First-principles data

r2SCAN gives In2AlN2 [Pmc2_1, No. 26] a volume of 15.5 Å³/atom.